Computed values

| compound | system | theory | remark | result |
|---|---|---|---|---|
| a-Be0.8Ca0.2O/4H-SiC | - | r²SCAN with hybrid band edges | a learned potential made the glass; this method failed a lab check: barrier for electrons | electron tunneling barrier 1.328 eV |
| Hf3Ge2(110)/CuBSe2(110) Schottky contact | - | r²SCAN+rVV10 with HSE06 band edges | this method failed a lab check: a barrier's change between two metals on one substrate | electron Schottky barrier 1.62 eV; hole Schottky barrier 0.72 eV |
| Si(110)/MoSi2(001) heterointerface with N atoms occupying Si sites | 1.59×10¹⁴/cm² | DFT-r2SCAN | another sort of site lies lower; a lone dopant may differ; an idealized interface; this method failed its lab check | n-type Schottky barrier Φ_Bn 0.59 eV; p-type SBH 0.19 eV |
| c-BN(001) contacted by ErAu | - | r²SCAN with HSE06 band edges | this method failed its lab check; 4f levels left out | electron Schottky barrier 3.13 eV; hole Schottky barrier 2.65 eV |
| La(001) on La2O3(0001) (A-type sesquioxide structure) | - | r²SCAN+rVV10 with HSE06 band edges | - | electron Schottky barrier 0.79 eV |
| Mg3La on Si(110) | - | r²SCAN with HSE06 band edges | this method failed its lab check | electron Schottky barrier 0.47 eV; hole Schottky barrier 0.65 eV |
| Sb on β-Ga2O3(100) | - | r²SCAN with HSE06 band edges | this method failed its lab check | electron Schottky barrier 0.67 eV; hole Schottky barrier 3.51 eV |
| TaPt3 on GaN(0001) | - | r²SCAN with HSE06 band edges | this method failed its lab check | electron Schottky barrier 0.17 eV; hole Schottky barrier 2.99 eV |
| Pd(001)/BeO(10−10) interface | - | r²SCAN+rVV10 with HSE06 band edges | - | electron Schottky barrier 5.72 eV |
| Pt(001)/GaAs(001) contact | - | DFT-HSE06 | an idealized interface; the same calculation in r2SCAN failed its lab check on Si and Ge | n-type Schottky barrier Φ_Bn 0.84 eV; p-type SBH 0.51 eV |
| YB6(110)/BAs(110) Schottky contact | - | r²SCAN+rVV10 with HSE06 band edges | this method failed a lab check: a barrier's change between two metals on one substrate | electron Schottky barrier 1.23 eV; hole Schottky barrier 0.52 eV |
| GaAs(110) contacted by YGa6 | - | r²SCAN with HSE06 band edges | this method failed its lab check | electron Schottky barrier 0.42 eV; hole Schottky barrier 0.80 eV |
| a-Sc2O3/GaAs | - | r²SCAN with hybrid band edges | a learned potential made the glass; this method failed its lab check | electron tunneling barrier 1.903 eV; hole tunneling barrier 2.642 eV |
| SiGe(110) contacted by Ta3Sn | - | r²SCAN with HSE06 band edges | this method failed its lab check | electron Schottky barrier 0.57 eV; hole Schottky barrier 0.47 eV |
| PdSb2(100)/BAsO4(100) Schottky contact | - | r²SCAN+rVV10 with HSE06 band edges | this method failed a lab check: a barrier's change between two metals on one substrate | electron Schottky barrier 0.45 eV; hole Schottky barrier 6.29 eV |
| Cd(0001)/CaF2(111) Schottky contact | - | r²SCAN+rVV10 with HSE06 band edges | this method failed a lab check: a barrier's change between two metals on one substrate | electron Schottky barrier 3.27 eV; hole Schottky barrier 6.23 eV |
| a-Er0.8Ba0.2O0.85N0.37/GaN | - | r²SCAN with hybrid band edges | a learned potential made the glass; this method failed a lab check: barrier for electrons; 4f levels left out | electron tunneling barrier 0.727 eV |
| a-GaO1.29N0.14/GaAs | - | r²SCAN with hybrid band edges | a learned potential made the glass; this method failed its lab check | electron tunneling barrier -0.287 eV; hole tunneling barrier 3.343 eV |
| Fm-3m HfN(100) on Ia-3 Lu2O3(100) | - | r²SCAN+rVV10 with HSE06 band edges | this method failed a lab check: a barrier's change between two metals on one substrate | electron Schottky barrier 0.87 eV; hole Schottky barrier 4.85 eV |
| NbPtSi on 6H-SiC(000-1) | - | r²SCAN with HSE06 band edges | this method failed its lab check | electron Schottky barrier 0.86 eV; hole Schottky barrier 2.05 eV |
| LaS(100)/AlInAs2(001) [zincblende (100)] Schottky contact | - | r²SCAN+rVV10 with HSE06 band edges | this method failed a lab check: a barrier's change between two metals on one substrate | electron Schottky barrier 0.15 eV; hole Schottky barrier 1.25 eV |
| Pd(001)/β-silicon nitride-type Si3N4(0001) interface | - | r²SCAN+rVV10 with HSE06 band edges | - | electron Schottky barrier 4.27 eV |
| Hf(0001) on ThO2(110) (fluorite structure) | - | r²SCAN+rVV10 with HSE06 band edges | - | electron Schottky barrier 1.86 eV |
| InGaAs2(110) contacted by Ca | - | r²SCAN with HSE06 band edges | this method failed a lab check: a barrier's change between two contacts on one III–V crystal; this method failed a lab check: a barrier's change between two nitrides or other such compounds on Si or Ge | electron Schottky barrier -0.38 eV; hole Schottky barrier 0.90 eV |